Calculated properties

SCAN predicts that NaLiNb2O6 in C2/c (remark: doubtful: it includes the strain energy of another functional's geometry) has a mixing energy relative to LiNbO3 and NaNbO3 in the C2/c structure of -10.67 meV atom⁻¹.